DFT results

Formula & Case & Functional & Remark & Shortest bond length Al-N [Å] & Longest bond length Al-N [Å] & Bond length Al-F [Å] \\
\hline
(0001)-oriented AlN with three-quarters of a monolayer of fluorine atoms, referenced to the topmost aluminum layer & surface Al atom (bonded to 3 N and F; 1.8 Å below the adsorbate-free surface's top heavy atom) beside intact adsorbed acetic acid, areal coverage of 1.00 per square nanometer & r²SCAN+rVV10 & the slab has an unscreened polarization field; a bond of the surface opens & 1.86 & 1.91 & 1.93 \\